{"formula": "Ce(CO3)2", "sg": "I-42d", "xc": "r2SCAN", "number of electrons in occupied 5d states per Ce atom": 1.4, "band center ε_5d − E_VBM of occupied Ce states [eV]": -4.57, "number of electrons in occupied 4f states per Ce atom": 0.9, "band center ε_4f − E_VBM of occupied Ce states [eV]": -1.41, "number of electrons in occupied 2p states per C atom": 1.3, "band center ε_2p − E_VBM of occupied C states [eV]": -5.71}